DFT results

We ran DFT-r2SCAN on Sc4Ni3Ru (space group P4/mmm) and found that its plasma frequency is 5.06 eV, its Fermi-surface rms average of vF is 5.24 ×10⁵ m/s, its resistivity–mean free path product (ρλ) is 10.5 ×10⁻¹⁶ Ω m², its lowest Drude plasma frequency is 4.74 eV, its plasma frequency along the direction where it is highest is 5.65 eV and its resistivity scaling figure of merit ρλ for the best axis is 8.72 ×10⁻¹⁶ Ω m².
When tetragonal Ti4CO (space group I4_1md) is calculated with DFT-r2SCAN, the plasma frequency is 2.70 eV, the Fermi-surface rms average of vF is 3.15 ×10⁵ m/s, the resistivity–mean free path product (ρλ) is 22.7 ×10⁻¹⁶ Ω m², the lowest Drude plasma frequency is 2.28 eV, the plasma frequency along the direction where it is highest is 3.39 eV and the resistivity scaling figure of merit ρλ for the best axis is 14.0 ×10⁻¹⁶ Ω m².
When MnNi9Sb2 (space group P4/mmm) is calculated with DFT-r2SCAN, the plasma frequency is 2.51 eV, the Fermi-surface rms average of vF is 2.44 ×10⁵ m/s, the resistivity–mean free path product (ρλ) is 22.9 ×10⁻¹⁶ Ω m², the lowest Drude plasma frequency is 2.23 eV, the plasma frequency along the direction where it is highest is 2.65 eV and the resistivity scaling figure of merit ρλ for the best axis is 19.7 ×10⁻¹⁶ Ω m².
We ran DFT-r2SCAN on tetragonal Ca2Au4ZnAl3 (space group P-4m2) and found that its plasma frequency is 5.36 eV, its Fermi-surface rms average of vF is 7.00 ×10⁵ m/s, its resistivity–mean free path product (ρλ) is 12.5 ×10⁻¹⁶ Ω m², its lowest Drude plasma frequency is 4.47 eV, its plasma frequency along the direction where it is highest is 5.76 eV and its resistivity scaling figure of merit ρλ for the best axis is 10.7 ×10⁻¹⁶ Ω m².
We ran DFT-r2SCAN on orthorhombic Y6CoSn2 (space group Imm2) and found that its plasma frequency is 1.10 eV, its Fermi-surface rms average of vF is 1.90 ×10⁵ m/s, its resistivity–mean free path product (ρλ) is 93.5 ×10⁻¹⁶ Ω m², its lowest Drude plasma frequency is 0.70 eV, its plasma frequency along the direction where it is highest is 1.58 eV and its resistivity scaling figure of merit ρλ for the best axis is 57.5 ×10⁻¹⁶ Ω m².
When NbW2 (space group Fmmm) is calculated with DFT-r2SCAN, the plasma frequency is 7.09 eV, the Fermi-surface rms average of vF is 8.54 ×10⁵ m/s, the resistivity–mean free path product (ρλ) is 8.73 ×10⁻¹⁶ Ω m², the lowest Drude plasma frequency is 6.76 eV, the plasma frequency along the direction where it is highest is 7.36 eV and the resistivity scaling figure of merit ρλ for the best axis is 8.07 ×10⁻¹⁶ Ω m².
We ran DFT-r2SCAN on tetragonal MnPdPtZn (space group I-4m2) and found that its plasma frequency is 3.42 eV, its Fermi-surface rms average of vF is 6.47 ×10⁵ m/s, its resistivity–mean free path product (ρλ) is 28.7 ×10⁻¹⁶ Ω m², its lowest Drude plasma frequency is 3.22 eV, its plasma frequency along the direction where it is highest is 3.78 eV and its resistivity scaling figure of merit ρλ for the best axis is 23.6 ×10⁻¹⁶ Ω m².
We ran DFT-r2SCAN on hexagonal Sc6GaBi2 (space group P-62m) and found that its plasma frequency is 1.57 eV, its Fermi-surface rms average of vF is 1.84 ×10⁵ m/s, its resistivity–mean free path product (ρλ) is 42.4 ×10⁻¹⁶ Ω m², its lowest Drude plasma frequency is 1.21 eV, its plasma frequency along the direction where it is highest is 2.12 eV and its resistivity scaling figure of merit ρλ for the best axis is 25.1 ×10⁻¹⁶ Ω m².